tetragonal CaNi3Al2 [No. 129]; r2SCAN; calculated electronic band gap: 0.00 eV
PbGa8Ti7O28 [P1]; HSE06; calculated electronic band gap: 3.36 eV
Ti3Ta2V4C6 [C2/m]; r2SCAN; calculated electronic band gap: 0.00 eV
Sr3YScO6 [R-3c]; HSE06; calculated electronic band gap: 5.24 eV
rhombohedral Al3BC [No. 160]; HSE06; calculated electronic band gap: 0.13 eV
Zn12InHfTi4O7N11 [Pc]; r2SCAN; calculated electronic band gap: 2.09 eV
hexagonal Ge9N10 [No. 176]; HSE06; calculated electronic band gap: 3.16 eV
BaAgCuGeS4 [I-4]; HSE06; calculated electronic band gap: 1.98 eV
Nb(S2)(P2S6) [Cmce]; HSE06; calculated electronic band gap: 2.25 eV
CdTe; QSGW; calculated electronic band gap: 2.04 eV [observed: band gap 1.56 eV (zincblende, 300 K)]
orthorhombic Mn2SiO4 [No. 62]; HSE06; calculated electronic band gap: 3.78 eV
hexagonal KPb4(AsO4)3 [No. 173]; HSE06; calculated electronic band gap: 4.56 eV
monoclinic K5NbO5 [No. 15]; HSE06; calculated electronic band gap: 4.19 eV
monoclinic Rb3Zr2I7 [No. 15]; HSE06; calculated electronic band gap: 1.02 eV
triclinic Lu8O11 [No. 1]; r2SCAN; calculated electronic band gap: 0.86 eV
monoclinic AgBO2 [No. 9]; r2SCAN; calculated electronic band gap: 1.68 eV
monoclinic Y11AgTa4O28 [No. 3]; r2SCANh; calculated electronic band gap: 1.43 eV
hexagonal Sc3HfN [No. 194]; r2SCAN; calculated electronic band gap: 0.00 eV
cubic BiCoS [No. 198]; r2SCAN+rVV10; calculated electronic band gap: 0.44 eV
β-TiBr3 [No. 193]; r2SCAN+rVV10; calculated electronic band gap: 0.56 eV
orthorhombic TaW [No. 65]; r2SCAN; calculated electronic band gap: 0.00 eV
Li2CdSnS4 [Pmn21]; HSE06; calculated electronic band gap: 3.06 eV [observed: band gap 3.26 eV (orthorhombic)]
EuIn15Te7Se16I [P1]; r2SCANh; calculated electronic band gap: 1.23 eV
trigonal RuPt8 [No. 162]; r2SCAN; calculated electronic band gap: 0.00 eV
Sr24W8PN31 [Cm]; r2SCANh; calculated electronic band gap: 3.01 eV
hexagonal Be3ScN3 [No. 194]; r2SCANh; calculated electronic band gap: 2.38 eV
orthorhombic CsPt4Te2 [No. 65]; r2SCAN; calculated electronic band gap: 0.00 eV
orthorhombic Cs2Te [No. 62]; HSEsol; calculated electronic band gap: 2.56 eV [observed: band gap 3.3 eV]
monoclinic GeSiAs [No. 12]; HSE06; calculated electronic band gap: 1.25 eV
triclinic W7PoO24 [No. 2]; r2SCAN+U; calculated electronic band gap: 1.24 eV
monoclinic Pb7HgAl16Se16S16 [No. 3]; HSEsol; calculated electronic band gap: 2.46 eV
orthorhombic TiNb2B4 [No. 71]; r2SCAN; calculated electronic band gap: 0.00 eV